At the SevenNet-0 (machine-learned potential) level, Co2AlNi2 in C2/m shows a compression modulus of 197 GPa. According to PBEsol, TaNbMo2P4 in Amm2 has a compression modulus of 220 GPa. According to PBEsol, CaPb4S5 in I4/m has a compression modulus of 60 GPa. According to PBEsol, NbRhCo4 in F-43m has a compression modulus of 240 GPa. According to PBEsol, AgIr2Sn2 in P-3m1 has a compression modulus of 158 GPa. According to B3LYP, CuAgSiSe3 in P21 has a compression modulus of 48 GPa. According to PET-OMAD-S (machine-learned potential), BaAl2PtSi in I4mm has a compression modulus of 78 GPa. According to MACE-MPA-0 (machine-learned potential), IrCu2 in Immm has a compression modulus of 186 GPa. According to PBEsol, BaSrBr2I2 in Imma has a compression modulus of 27 GPa. At the EAM (force field) level, Co7Au in Fm-3m shows a compression modulus of 173 GPa. According to PBEsol, Pd2Au7 in P-31m has a compression modulus of 183 GPa. At the PBEsol level, In2AlSb3 in I-4m2 shows a compression modulus of 46 GPa.